Compound & Symmetry & System & Theory & Remark & γ_surf [J/m²] \\
\hline
NiIr2La2 & Immm & (100) face, t_film = 8.5 Å & MACE-MPA-0 (machine-learned potential) & - & 1.14 \\
SnMn2F6 & P-31m & (11-20) face, t_film = 5.5 Å & PBEsol & - & 0.28 \\
Ni2YSb2 & P4/nmm & (100) face, t_film = 6.5 Å & r²SCAN+rVV10 & - & 1.05 \\
SnCa3 & P63/m & (10-10) face, t_film = 12.4 Å & HSE06 & doubtful: it includes the strain energy of another functional's geometry & 0.63 \\
La2NSeF & C2/m & (110) face, t_film = 11.4 Å & HISS & doubtful: it includes the strain energy of another functional's geometry & 0.88 \\
Ga5CoIr6 & Immm & (001) face, t_film = 12.7 Å & LDA & doubtful: it includes the strain energy of another functional's geometry & 1.76 \\
InAuCo & P3m1 & (11-20) face, t_film = 4.4 Å & vdW-DF-cx & doubtful: it includes the strain energy of another functional's geometry & 1.11 \\
Ca4PBr5 & C2/m & (010) face, t_film = 4.2 Å & MACE-MPA-0 (machine-learned potential) & - & 0.34 \\
Cu2Nb & I4/mmm & (100) face, t_film = 8.1 Å & LDA & doubtful: it includes the strain energy of another functional's geometry & 2.42 \\
Cu3Ni2Y2 & C2/m & (100) face, t_film = 8.8 Å & r2SCAN & - & 1.17 \\
Ti2CeO6 & P-31m & (11-20) face, t_film = 7.6 Å & r2SCAN & - & 1.18 \\
PtSeTe & C2/m & (010) face, t_film = 4.0 Å & r2SCAN & doubtful: it includes the strain energy of another functional's geometry & 0.58 \\
Pd8GaGe2 & Immm & (001) surface, 11.6 Å film & r2SCAN & - & 1.42 \\
Bi2Ir & C2/m & (001) face, t_film = 11.7 Å & vdW-DF-C09 & doubtful: it includes the strain energy of another functional's geometry & 0.88 \\
PdNi3GeSi & P3m1 & (11-20) surface, 5.9 Å film & PET-OMat-S (machine-learned potential) & - & 1.44 \\
Mo2Hf2C3 & C2/m & (001) face, t_film = 10.4 Å & r2SCAN & - & 2.40 \\
AlTa2O6 & P42/mnm & (100) face, t_film = 7.0 Å & r2SCAN & - & 1.23 \\
In2Pd2Sc & P-3m1 & (0001) face, t_film = 16.4 Å & HSE06 & doubtful: it includes the strain energy of another functional's geometry & 1.08 \\
OsBaF6 & R-3m & (11-20) face, t_film = 7.5 Å & HSE06 & - & 0.18 \\
Ni6Fe & R-3 & (10-11) face, t_film = 12.3 Å & r2SCAN & - & 2.62 \\
Ni3AsS & Pmc21 & (010) surface, 12.9 Å film & MS-PBEl & doubtful: it includes the strain energy of another functional's geometry & 0.58 \\
Sc6Mg2O & Fm-3m & (111) face, t_film = 20.8 Å & HSE06 & doubtful: it includes the strain energy of another functional's geometry & 1.21 \\
NiCrSrP2 & I-4m2 & (100) face, t_film = 11.4 Å & r2SCAN & doubtful & 0.96 \\
RuIr8 & I4/mmm & (110) surface, 17.2 Å film & PBEsol & - & 3.25 \\